First-principles data

1. ordered AlSb$_{0.5}$As$_{0.5}$ (space group P$\bar{4}$m2), P substituting for Sb, alloy with an ordered atomic arrangement: DD-RSH-CAM only stable charge state 0.00 e
2. wurtzite beryllium monoxide (space group P6$_3$mc), W in an interstitial position, at the global minimum of its migration energy profile: DD-r2SCAN (remark: a rival form or path lies close; the supercell may bias an open shell's anisotropy; not checked against measurements) algebraically smallest eigenvalue of P$_{ij}$, the elastic dipole tensor, in the +2 charge state with E$_F$ at the valence-band edge (positive if the crystal expands) 25.5 eV, middle principal elastic dipole moment at charge +2, Fermi level at VBM (sign convention: positive expands the crystal) 35.2 eV, largest elastic dipole eigenvalue at charge +2, Fermi energy at the valence-band maximum (positive if the lattice expands) 37.8 eV
3. gas-phase reaction MoOCl4 + Si(CH3)(OSiH3)3 → Mo(OSi(OSiH3)3)(CH3)Cl4, second reactant: a molecular model of a methyl; surface modeled: a low-k organosilicate: PW6B95-D3(BJ)//ωB97X-D3(BJ) (remark: not checked against measurements; the new group bends back onto the metal, which a surface may not allow) Δ$_r$H(298 K) 1.4 kJ/mol
4. Rh in place of one Ti atom 2.8 Å below the Si/Ti-terminated C54-TiSi2(131) surface, axes a < b < c: r2SCAN+rVV10 on rescaled rev-vdW-DF2 geometries (remark: the same calculation in rev-vdW-DF2 missed its lab check on pure metals) reaction energy ΔE for host + Rh(s) → Rh-substituted host + Ti(s) 0.73 eV, energy change on moving the impurity to this site from an equivalent site 4.6 Å below the surface 0.32 eV
5. interstitial O near the HfSiO$_4$/Si(001) interface, interface 2, lower Si (001) face/HfSiO$_4$, 0.5 Å on the Si side, 3 Si coordination for charge +2, 2 Si coordination for charge -2: HSE06 hybrid DFT (remark: one site in one model; its depth differs with its charge; this method missed its lab check) one third of the trace of the 29Si hyperfine tensor A, atom with the most spin, charge state +1 -486.1 MHz
6. hexagonal boron nitride, Mg substituting for B, M$_{tot}$ = 2 μ_B at q = +1, M$_{tot}$ = 1 μ_B at q = 0: HISS (remark: it has rearranged away from the named sites; such values missed their lab check) emission FWHM at 0 K for electron capture in charge state +1 0.57 eV
7. amorphous In-Zn oxide (In:Zn = 1:2), O atom (bonded to 2 In and 3 Zn; 3.89 Å from the defect) at interstitial H (charge -1; as a hydroxyl; nearest metals Zn at 2.7 Å, In at 2.7 Å, Zn at 2.8 Å, Zn at 3.1 Å and Zn at 3.1 Å): HSE06 on r2SCAN geometries (remark: such values missed their lab check; a learned potential made the glass; it may ionize in a larger cell; metals trap two of the electrons, and in HSE06 such forms are almost never as stable as charge +1; includes a lasting rearrangement of the glass) C_Q(¹⁷O) -2.35 MHz
8. aqueous conversion of [Sc(C6H5O7)(H2O)4] (distorted pentagonal bipyramidal, singlet, ligand bound by 1 alcohol O and 2 carboxyl O, protonated at carboxyl O) to [Sc(C6H5O7)(H2O)3] (octahedral, singlet, ligand bound by 1 alcohol O and 2 carboxyl O, protonated at carboxyl O), balanced by liquid water; ligand, in any protonation state: citrate: r2SCAN-D4/SMD//B3LYP-D4 with no outer waters (remark: not checked against measurements) standard Gibbs energy change at 25 °C 4.3 kJ/mol
9. Al(CH$_3$CH(CH$_2$)CH$_3$)2Cl adsorbed on Al-terminated D0₂₃-ZrAl$_3$(110): optB88-vdW//rev-vdW-DF2 (remark: the same calculation in rev-vdW-DF2 missed its lab check; some starts fell apart, so it may be short-lived) adsorption energy E$_{ads}$ (negative = bound) -1.67 eV, formation energy relative to Al(s), CH$_4$(g), HCl(g) and H$_2$(g) 2.10 eV
10. amorphous gallium zinc oxide with an atomic Ga:Zn ratio of 1:2, Ga atom (bonded to 4 O; 2.95 Å from the defect) at an O vacancy (charge +2; the missing O was bonded to 1 Ga and 3 Zn; nearest metals Zn at 2.3 Å, Zn at 2.4 Å, Zn at 2.7 Å, Ga at 3.0 Å and Ga at 3.5 Å): LAK on r2SCAN geometries (remark: such values missed their lab check; a learned potential made the glass) nuclear quadrupole coupling constant C_Q of ⁷¹Ga 39.2 MHz
11. amorphous In-Ga-Zn oxide (In:Ga:Zn = 2:3:1), O atom (bonded to 2 In, 1 Ga and 1 Zn; 3.71 Å from the defect) at interstitial H (charge +1; as a hydroxyl; nearest metals Ga at 2.5 Å, Ga at 2.6 Å, Ga at 2.6 Å, Zn at 2.7 Å and In at 2.8 Å): r2SCAN meta-GGA (remark: not checked against measurements; a learned potential made the glass; without the cell's charged background, about 0.2 eV higher per unit of positive charge; with the core hole its sign may differ) initial-state ΔBE(O 1s) vs. the O mean in the defect-free film -0.06 eV, defect-induced initial-state shift in the O 1s binding energy of the same atom -0.29 eV
12. luzonite Ga3AlAs4 (space group P-43m), vanadium (V, which isn't a vacancy) on Al's site, an ordered alloy: r2SCAN with HSE06 band edges (remark: this method missed its lab check on levels) E$_{ZPL}$ (hole capture, initial charge -1) 1.48 eV, Franck–Condon relaxation energy on hole trapping by the -1 charge state 0.15 eV, mean phonon energy ħω for hole capture at q = -1 21 meV, HR factor S, lower limit (h⁺ capture, charge state -1) 7.1, classical hole capture barrier (q = -1) 2.98 eV, luminescence band width at 300 K for capture of a hole by the defect with charge -1 0.21 eV
13. paratellurite (tellurium(IV) oxide), Rh substituting for Te, dopant-favourable growth limit, (Δμ_Rh, Δμ_Te) = (-0.32, -0.61) eV with respect to the elements: r2SCAN with HSE06 band edges (remark: not checked against measurements) defect formation energy ΔH$_D$,q (q = -2, E$_F$ = E$_V$) 6.54 eV, defect formation energy ΔH$_D$,q (q = -3, E$_F$ = E$_V$) 9.41 eV, defect formation energy ΔH$_D$,q (q = -4, E$_F$ = E$_V$) 13.39 eV, energy of defect formation with the Fermi level at the gap centre 1.93 eV
14. dinickel silicide (space group Pnma), In substituting for Ni, lowest-energy inequivalent site, rich limits bounded by the elemental phases or spontaneous vacancy formation, competing compounds not considered: RPBE on r2SCAN geometries (remark: not checked against measurements) heat of solution of bulk indium at the Ni-rich limit 2.96 eV, heat of solution of bulk indium at the Si-rich limit 2.19 eV
15. 1T-HfS2 (space group P-3m1), Pb on Hf's site: r2SCAN+rVV10 with HSE06 band edges (remark: spin-orbit coupling matters here, and is left out; a lower state may be missing; a charge may not be stable) E(0/-) - E$_{VBM}$ 0.80 eV, E$_{CBM}$ - E(0/-) 1.06 eV
16. amorphous In$_2$O$_3$, O atom (neighbours In at 2.11 Å (which has 6 O), In at 2.11 Å (6 O), In at 2.27 Å (6 O), In at 2.64 Å (6 O)), pristine structure from quench run 5: r2SCAN meta-GGA (remark: not checked against measurements; a learned potential made the glass) initial-state ΔBE(O 1s) vs. the O mean in the defect-free film 0.01 eV